TiTaC2 (P4/mmm) was studied in DFT-PBEsol, where its volume equals 10 Å³/atom.